{"formula": "LiCaPuCl₆", "sg": "P-31c", "xc": "HSE06", "computed least direct gap [eV]": 3.67}
{"formula": "V₃Sn", "sg": "Pm-3n", "xc": "r2SCAN", "reflectance (450 nm) [%]": 53, "reflectance (550 nm) [%]": 56, "reflectance (633 nm) [%]": 53, "reflectance (650 nm) [%]": 53}
{"formula": "MoAl2", "sg": "Cmcm", "xc": "r2SCAN", "nearest neighbours (Al–Al) [Å]": 2.60, "nearest neighbours (Mo–Al) [Å]": 2.63}
{"formula": "NiRhPt₂", "sg": "I4/mmm", "xc": "r2SCAN", "computed band gap with spin-orbit coupling [eV]": 0.00}
{"formula": "Sr₂Ag₃In₄Sn", "sg": "P-4m2", "xc": "r2SCAN", "states at the Fermi level per eV per atom of its element (Sr 4d)": 0.40, "states at the Fermi level per eV per atom of its element (Ag 4d)": 0.056, "states at the Fermi level per eV per atom of its element (In 5s)": 0.050, "states at the Fermi level per eV per atom of its element (In 5p)": 0.50, "states at the Fermi level per eV per atom of its element (Sn 5s)": 0.041, "states at the Fermi level per eV per atom of its element (Sn 5p)": 0.25}
{"formula": "Ca₂TiIr₃Ge₄", "sg": "P-4m2", "xc": "r2SCAN", "quadrupole coupling size (Ti) [MHz]": 18.1, "highest NQR line (Ti) [MHz]": 3.87}
{"formula": "Sc₆GaSe₃S₂", "sg": "C2/m", "xc": "r2SCAN", "interband ε2 (3 eV)": 4.7, "interband ε2 (5 eV)": 7.1}
{"formula": "Zr₂Pt₂Bi", "sg": "P4/mbm", "xc": "r2SCAN", "unscreened plasma energy of free electrons [eV]": 4.33, "least unscreened plasma energy over polarisations [eV]": 3.69, "lowest plasmon [eV]": 15.28, "plasmonic quality −ε1/ε2 at 633 nm": 0.06, "sunlight absorbed by an opaque piece [%]": 37, "daylight through a 10 nm film [%]": 20}
{"formula": "Ra2PoSe2", "sg": "I4/mmm", "xc": "r2SCAN+rVV10", "energy above hull [meV/atom]": 31, "cohesive energy [eV/atom]": 4.01, "density [g/cm³]": 7.24, "formation energy with spin-orbit coupling [eV/atom]": -1.754}
{"formula": "CoFeAlO₄", "sg": "P4₁", "xc": "r2SCAN+U shifted to the HSE06 gap", "refractive index at 589 nm (across c)": 2.14, "refractive index at 589 nm (along c)": 2.12}
{"formula": "Fr₂EuP₂O₇", "sg": "C2/c", "xc": "r2SCAN", "energy above hull [meV/atom]": 0.0, "density [g/cm³]": 5.98, "formation energy with spin-orbit coupling [eV/atom]": -2.650}
{"formula": "LiBa₄Np₃O₁₂", "sg": "R-3", "xc": "r2SCAN+U", "sizes of spin moments (with spin-orbit coupling, Np) [μB]": 1.62, "net spin moment (with spin-orbit coupling) [μB per formula unit]": 5.65}